Computed values

Compound & Symmetry & Functional & Result \\
\hline
K$_{2}$O$_{7}$Pb$_{2}$Ti$_{2}$ & P$\bar{3}$ & MPB, on r²SCAN with the gap of HSE06 & shortest wavelength at which a waveguide's dispersion is anomalous 783 nm \\
Fe$_{13}$Ge$_{2}$ & P$\bar{1}$ & r2SCAN & resistivity times mean free path 14.3 10⁻¹⁶ Ω m²; resistivity times mean free path, along the best axis 13.2 10⁻¹⁶ Ω m²; resistivity times mean free path, along the worst axis 15.6 10⁻¹⁶ Ω m²; spin polarisation of the current, negative for the minority spin 65 % \\